DFT results

PBE gives a neutral silicon monovacancy in TiSi (titanium monosilicide) (Cmmm, orthorhombic) (32-atom cell) a density of states within about 0.4 eV of the Fermi energy of 0.702 states/eV per atom. PBEsol gives hafnium at a substitutional site in α-titanium (P63/mmc, hexagonal) (2.78% Hf) a density of states within about 0.4 eV of the Fermi energy of 1.195 states/eV per atom. PBE gives a neutral Ni-on-Si antisite in NiSi2 (Fm-3m) (24-atom cell) a density of states within about 0.4 eV of the Fermi energy of 0.334 states/eV per atom. revPBE predicts that W substituting for Ti (site 2 of 2) in Ti2AgAl5 (P2) (25% W) has a density of states within about 0.4 eV of the Fermi energy of 0.634 states/eV per atom. AM05 predicts that a substitutional lead impurity at the cadmium site in D019 Mg0.25Cd0.75 (1 in 18) (remark: doubtful) has a density of states within about 0.4 eV of the Fermi energy of 0.315 states/eV per atom. rev-vdW-DF2 predicts that a neutral Mo-on-Se antisite (site 2 of 3) in TaMoSe3Te (P3m1) (24-atom cell) has a density of states within about 0.4 eV of the Fermi energy of 0.304 states/eV per atom. rev-vdW-DF2 predicts that a neutral nitrogen monovacancy (site 3 of 4) in TaMo2N3 (tantalum molybdenum nitride) (Pmm2, orthorhombic) (24-atom cell) has a density of states within about 0.4 eV of the Fermi energy of 0.403 states/eV per atom. PBE predicts that a substitutional fluorine impurity at the carbon site (next to 2 Hf and 4 Ti) in ordered Hf0.5Ti0.5C (P4/mmm, tetragonal) (1 in 16) has a density of states within about 0.4 eV of the Fermi energy of 0.225 states/eV per atom. LDA predicts that Ta3Nb3CP5 (R32, rhombohedral) has a density of states within about 0.4 eV of the Fermi energy of 0.517 states/eV per atom. PBE predicts that a substitutional niobium impurity at the tantalum site in VTaC2 (vanadium tantalum carbide) (R-3m, rhombohedral) (1 in 7) has a density of states within about 0.4 eV of the Fermi energy of 0.442 states/eV per atom. WC gives Zr2TiN3 (zirconium titanium nitride) (P-3m1, trigonal) a density of states within about 0.4 eV of the Fermi energy of 0.348 states/eV per atom. PBEsol gives a neutral titanium monovacancy (site 1 of 2) in HfTi2NbSi8 (hafnium titanium niobium silicide) (Pm, monoclinic) (24-atom cell) a density of states within about 0.4 eV of the Fermi energy of 0.256 states/eV per atom.